Computed values

bare Cu(111), full inhibitor layer of methanethiol (bound by MeSH → CH3S* + ½ H2), 1.48 nm² cell, 6.1 molecules per nm² by optB88-vdW//r²SCAN+rVV10 (remark: r2SCAN+rVV10 missed its lab check on layers' densities and losses) → layer-averaged reaction energy per molecule -1.04 eV, re-adsorption reaction energy of the least strongly bound molecule -1.03 eV